Calculated properties

interstitial F at the coincidence interface of Al3Sc(111) with Ti(0001) (most stable site, one solute atom per 0.87 nm², matched at 1:4 surface cells, rotated by 0°, Ti strained by -1.6% and -1.6%) was studied in r²SCAN (remark: an idealized interface, with no sites tried inside the Ti), where its closest F-Sc separation at the solute atom equals 1.96 Å, its closest F-Ti separation at the solute atom equals 1.98 Å, its local magnetic moment of the F solute from Hirshfeld analysis equals 0.00 μ_B and its Voronoi volume of the F solute equals 11.7 Å³.